bare W(110), C atom (bonded to 3 C and Ru, and to W of the surface) of intact adsorbed (2,4-dimethylpentadienyl)(ethylcyclopentadienyl)ruthenium, coverage 0.88 per nm² | PBEsol ΔSCF on r2SCAN+rVV10 geometries (remark: its lab check passed, but had no case like this; partly dissociated, with a bond stretched by over 18%) | C 1s core-level binding energy relative to E<sub>F</sub> (calibrated against one experimental peak): 285.09 eV
hydroxylated anatase TiO2(001), with 4.7 terminal OH per nm², C atom (in C4H10AlO; bonded to 3 H and Al) of the adsorbed product of the step O-H* + AlMe2(OiPr) → O-AlMe(OiPr)* + CH4, coverage 0.78 per nm² | HSE06 ΔSCF on r2SCAN+rVV10 geometries (remark: its lab check passed, but had no case like this; the real surface's full reconstruction is left out; the product may have lower forms) | C 1s binding energy (referenced to the vacuum level of the adsorbate-free surface, calibrated to one measured line): 288.67 eV
TiN(111), with a full layer of NH in the places of the next N, C atom (bonded to O and 2 C, and to Ti of the surface) of intact adsorbed hexafluoroacetylacetone (enol), coverage 1.08 per nm² | PBEsol ΔSCF on r2SCAN+rVV10 geometries (remark: its lab check passed, but had no case like this; an idealized termination; a bond of the surface opens) | C 1s core-level binding energy relative to E<sub>F</sub> (calibrated against one experimental peak): 285.69 eV
β-Si<sub>3</sub>N<sub>4</sub>(0001) termination carrying 6.0 NH<sub>2</sub> + 6.0 NH per nm², C atom (in C4H13N2Si; bonded to 3 H and C; one of 2 alike) of the adsorbed product of the step N-SiH2(NEt2)* + NH2 → N-SiH(NH2)(NEt2)* + H (earlier: SiH2(NEt2)2 binds at N-H and loses NEt2 as HNEt2), coverage 0.67 per nm² | r2SCAN ΔSCF on r2SCAN+rVV10 geometries (remark: its lab check passed, but had no case like this; the product may have lower forms) | C 1s binding energy (referenced to the vacuum level of the adsorbate-free surface, calibrated to one measured line): 289.25 eV
silicon (100) surface (2×1) whose dimers each carry one hydrogen atom and one OH group, with all the groups on the same side of the row, C atom (in a molecule with no bond to the surface; bonded to 2 O and C) of intact adsorbed CF3COOH, coverage 0.85 per nm² | r2SCAN ΔSCF on r2SCAN+rVV10 geometries (remark: the surface is metastable, as it has a lower form; at best metastable, as a reacted form is lower; less sure, as electrons probably drifted into a level that the hole pulls down; a charge-transfer final state, so the main line may lie higher) | C 1s binding energy (referenced to the vacuum level of the adsorbate-free surface, calibrated to one measured line): 293.08 eV
α-cristobalite SiO2(101) with 4.9 F per nm², C atom (in C9H17N2Zr; bonded to 3 H and N; one of 4 alike) of reacted ZrCp(NMe2)3 (split into C9H17FN2Zr (with F from the slab, with no bond to the surface) and C2H6N (on Si)), coverage 0.61 per nm² | r2SCAN ΔSCF on r2SCAN+rVV10 geometries (remark: its lab check passed, but had no case like this; other products may be lower) | C 1s binding energy (referenced to the vacuum level of the adsorbate-free surface, calibrated to one measured line): 291.25 eV
Ru(0001) with 1 ML of H in fcc sites, C atom (bonded to H and C, and to 2 Ru of the surface) of intact adsorbed C2H2, coverage 0.99 per nm² | RPBE ΔSCF on r2SCAN+rVV10 geometries (remark: at best metastable, as a reacted form is lower; a bond of the surface opens) | C 1s core-level binding energy relative to E<sub>F</sub> (calibrated against one experimental peak): 283.65 eV
hydroxylated monoclinic HfO<sub>2</sub>(-111) surface (2.3 terminal OH/nm², 2.3 bridging OH/nm²), C atom (in C10H24N3W; bonded to 3 H and C; 2.3 Å above the adsorbate-free surface's top heavy atom; one of 3 alike) of the adsorbed product of the step O-H* + W(NtBu)2(NMe2)2 → O-W(NtBu)2(NMe2)* + HNMe2, coverage 0.76 per nm² | PBEsol ΔSCF on r2SCAN+rVV10 geometries (remark: its lab check passed, but had no case like this; the product may have lower forms) | C 1s binding energy (referenced to the vacuum level of the adsorbate-free surface, calibrated to one measured line): 289.31 eV
bare hexagonal La2O3(0001), C atom (bonded to 3 H and N; one of 2 alike) of intact adsorbed SiMe3(NMe2), coverage 0.83 per nm² | PBEsol ΔSCF on r2SCAN+rVV10 geometries (remark: its lab check passed, but had no case like this; a little less sure, as it converged slowly) | C 1s binding energy (referenced to the vacuum level of the adsorbate-free surface, calibrated to one measured line): 290.37 eV
bare Cu(111), C atom (in C2H6Al; bonded to 3 H and Al; one of 2 alike) of the adsorbed product of the step AlMe3 → AlMe2* + Me*, coverage 1.14 per nm² | PBEsol ΔSCF on r2SCAN+rVV10 geometries (remark: its lab check passed, but had no case like this; the product may have lower forms) | C 1s core-level binding energy relative to E<sub>F</sub> (calibrated against one experimental peak): 283.12 eV
p(2×2) asymmetric-dimer reconstruction of clean Ge(100), C atom (bonded to N and 2 C; one of 2 alike) of intact adsorbed benzotriazole, coverage 0.78 per nm² | PBEsol ΔSCF on r2SCAN+rVV10 geometries (remark: its lab check passed, but had no case like this; less sure, as electrons probably drifted into a level that the hole pulls down) | C 1s binding energy (referenced to the vacuum level of the adsorbate-free surface, calibrated to one measured line): 291.31 eV
hydroxylated (0001) slab of wurtzite ZnO (bridging OH: 5.6 nm⁻²), C atom (in C4H13N2Si; bonded to 3 H and N; one of 4 alike) of the adsorbed product of the step O-H* + SiH(NMe2)3 → O-SiH(NMe2)2* + HNMe2, coverage 0.92 per nm² | PBEsol ΔSCF on r2SCAN+rVV10 geometries (remark: its lab check passed, but had no case like this; the slab has an unscreened polarization field; the slab's own field lowers the top's lines by roughly 0.2 eV against the substrate's; the product may have lower forms) | C 1s binding energy (referenced to the vacuum level of the adsorbate-free surface, calibrated to one measured line): 289.36 eV
AlN(0001) with 0.75 F per top-layer Al atom, C atom (bonded to 3 H and Si, and to Al of the surface) of intact adsorbed SiMe3(NMe2), coverage 1.00 per nm² | r2SCAN ΔSCF on r2SCAN+rVV10 geometries (remark: its lab check passed, but had no case like this; the slab has an unscreened polarization field; the slab's own field lowers the top's lines by roughly 0.55 eV against the substrate's; a bond of the surface opens) | C 1s binding energy (referenced to the vacuum level of the adsorbate-free surface, calibrated to one measured line): 290.38 eV